Computed values

| formula | space group | system | theory | remark | result |
|---|---|---|---|---|---|
| Bi_4 on clean Ge(100)-p(2×2) with buckled dimers | - | unreacted with the surface | rev-vdW-DF2 | the same calculation in r2SCAN+rVV10 missed its lab check | relative energy of the upright or heaped isomer with respect to the flat-lying isomer 0.20 eV |
| decomposition of RhF₃* to RhF₂* + F* over Al/Rh-terminated RhAl(110) in the presence of preadsorbed atomic chlorine (3.0 atoms/nm²) | - | periodic surface cell of 1.01 square nanometres | RPBE//rev-vdW-DF2 | the saddle has no imaginary mode on a rigid slab; the saddle is mainly another motion than the bond's breaking; further bonds break past the saddle | transition-state energy relative to the adsorbed reactant 0.25 eV; reverse activation barrier from the separately adsorbed products 0.67 eV |
| HfZrO4 | Pc | Sr on Hf's site next to Ta on Hf's site, polar orthorhombic phase, Hf and Zr in alternate (001) planes, charge -2, spin 1/2, about C1 symmetry, nucleus: O with 1 Ta at 2.13 Å, 2 Zr at 2.17 to 2.20 Å and 1 Hf at 2.24 Å, 2.13 Å from the atom with the most spin | r2SCAN on HSE06 geometries | in a test radical the isotropic part was over 25% off the all-electron value | ¹⁷O isotropic hyperfine coupling constant -3.07 MHz; uniaxial hyperfine constant b of the oxygen-17 nucleus (A∥ = a + 2b) -3.63 MHz |
| CdTe | - | germanium atom occupying a cadmium lattice site, total magnetic moment 1 μB for q = +1 and 0 μB for q = 0 | HSE06 + one-dimensional multiphonon theory | from an extrapolated curve; other routes probably dominate; such values missed their lab check badly, and real capture can be far faster | electron capture cross-section σn at 300 K via direct multiphonon emission, defect charge q = +1 before capture 7.2e-16 cm²; electron capture cross-section σn at 150 K via direct multiphonon emission, defect charge q = +1 before capture 1.2e-17 cm²; electron capture cross-section σn at 450 K via direct multiphonon emission, defect charge q = +1 before capture 3.7e-15 cm²; electron trapping coefficient at 300 K via direct multiphonon emission, trap charge state +1 prior to capture 2.7e-08 cm³/s; Eσ for electron capture near 300 K, initial charge state q = +1 0.12 eV |
| [Ga(C₆H₅N₃)(H₂O)₅]^3+ + C₆H₅N₃ <=> [Ga(C₆H₅N₃)₂(H₂O)₄]^3+ + H₂O (aqueous) | - | ligand, in any protonation state: benzotriazole | r2SCAN-D4/SMD//B3LYP-D4 with 12 explicit outer waters | the same calculation in ωB97M-V/SMD missed its lab check; the method's mean absolute error on like measurements is 2.9 log units | lg K for complex formation at 25 °C 0.6 |
| ZnO | - | sodium–sodium defect pair (Na(Zn)–Na(Zn)), lowest formation energy configuration for each q | HSE06 hybrid DFT | the pair may not be bound; not checked against measurements | (-1/-2) charge transition level above the VBM at -1.5% hydrostatic volume change 1.065 eV; (-1/-2) charge transition level above the VBM at +1.5% hydrostatic volume change 1.110 eV; Fermi level above EV at which the stable charge state changes between -1 and -2, with -2% biaxial strain in the (001) plane 1.044 eV; Fermi level above EV at which the stable charge state changes between -1 and -2, with +2% biaxial strain in the (001) plane 1.138 eV; thermodynamic transition level (-1/-2) relative to the valence band maximum, uniaxial stress along [100] giving -1% strain, energetically preferred orientation 1.063 eV; thermodynamic transition level (-1/-2) relative to the valence band maximum, uniaxial stress along [100] giving +1% strain, energetically preferred orientation 1.079 eV |
| o-HfO₂ | Pca2₁, no. 29 | aluminum–vacancy defect pair (Al(Hf)–v(O)), q = 0, S = 1/2, 4-fold coordinated O site with a mean Hf–O distance of 2.18 Å, approximate C1 symmetry | HSE06 hybrid DFT | the electron may be partly the host's own | net spin magnetization summed over all Al sites 0.00 electrons; net spin magnetization summed over all Hf sites 0.67 electrons; net spin magnetization summed over all O sites 0.33 electrons |
| O out-diffusion at the Al/Ru-terminated RuAl(110) surface | - | O adlayer at 10.5 at./nm² (8 at./cell), only the most weakly held atom starting below the surface, from its energetically preferred site within a depth of 2.15 Å to its preferred surface site | BEEF-vdW + harmonic transition-state theory on rescaled rev-vdW-DF2 geometries and vibrations | not checked against measurements; the saddle leads to a state with another adatom moved | rate constant at 200 °C expressed as log₁₀(k/s⁻¹) 8.7; rate constant at 300 °C expressed as log₁₀(k/s⁻¹) 9.4; rate constant at 400 °C expressed as log₁₀(k/s⁻¹) 9.9 |
| first transition state in the aqueous acid hydrolysis of the Si-N bond of SiF₃-N(CH₃)₂ (a cluster model of SiCN) with H₃O⁺ | - | 3 further explicit waters, etchant at 1 mol/L, associative path; at this point: Si-O forms and H transfer | ωB97M-V/SMD//B3LYP-D4 | - | Wiberg bond index of the Si–N bond to the leaving group 0.62; intrinsic atomic orbital partial charge on the central silicon atom 2.12 e; IAO charge on the leaving N -0.56 e; Wiberg index of the developing Si···O bond 0.04 |
| H-capped 4H-SiC(0001̄) with 9.2 H per nm² swapped for I (one H on every top C before exchange) | - | in-plane supercell area: 0.98 nm2 | r2SCAN+rVV10 | from a provisional projection; on the hexagonally stacked one of this polytype's two terraces; this coverage is unstable against its neighbours, or a lower structure was missed | ICOHP_avg,before of retained C–Si back bonds for surface C that ends up bonded to 1 added I -7.27 eV; average C-Si back-bond ICOHP after surface modification (unbroken bonds, surface C with 1 added I) -7.31 eV |
| SiO₂(101) (α-cristobalite, 4.9 single silanols/nm²) | - | band of the O-H stretch of weakly hydrogen-bonded OH bonded to Si (3 modes per cell) at the reacting site after the step O-MoCl4* + BEt3 → O-MoEtCl3* + BEt2Cl (earlier: MoCl5 binds at O-H and loses Cl as HCl), slab model with a cell area of 1.6 nm² | r2SCAN+rVV10 | such values missed their lab check in r2SCAN+rVV10; the product may have lower forms | lowest harmonic normal-mode frequency within the band 3721 1/cm; highest harmonic normal-mode frequency within the band 3763 1/cm |
| AlN | - | carbon–carbon defect pair (C(N)–C(N)), charge +3, spin 1/2, about Cs symmetry, nucleus: N with 4 Al at 1.85 to 1.90 Å, 3.33 Å from the atom with the most spin | HSE06 hybrid DFT | - | a_iso(¹⁴N) 4.56 MHz; nitrogen-14 anisotropic hyperfine parameter (A∥ − a)/2 1.32 MHz; ¹⁴N NQCC -0.20 MHz; EFG asymmetry (Vxx − Vyy)/Vzz 0.48; ∫(ρ↑ − ρ↓) dV over the atom's Voronoi cell 0.024 electrons; site-projected net spin of s character (PAW sphere) 0.002 electrons |